Simulation summary

Calculations on W₃Mo [P2/m, #10] (-0.8% (100) biaxial strain) with rev-vdW-DF2 yield a D(E) averaged from about 0.2 eV below to about 0.2 eV above E_F of 0.496 states/eV per atom and an average electron speed at the Fermi level of 7.379 10⁵ m/s. With r²SCAN, we obtain for ZrCuSi₂ [P4/nmm, #129] a D(E) averaged from about 0.2 eV below to about 0.2 eV above E_F of 0.370 states/eV per atom. With GGA-PBE, we obtain for TaNb4CN4 [P3m1] (+6.75% shear strain between [11-20] and [0001]) a D(E) averaged from about 0.2 eV below to about 0.2 eV above E_F of 0.299 states/eV per atom, a strain energy of 28.44 meV/atom and a shear stress σ_s of 12.05 GPa. Calculations on TlGaBi2 [P4/mmm] (at 3 GPa) with revPBE (remark: doubtful) yield a D(E) averaged from about 0.2 eV below to about 0.2 eV above E_F of 0.448 states/eV per atom.